| Crystal | Symmetry | System | Theory | Remark | Relative energy E_rel (reference: C2 ordering) [meV per atom] |
|---|---|---|---|---|---|
| ordered ZnSiP0.5SbAs0.5 | #1 | P1 order with 67% unlike pairs | rMS-RPBEl | doubtful: it includes the strain energy of another functional's geometry | -25.41 |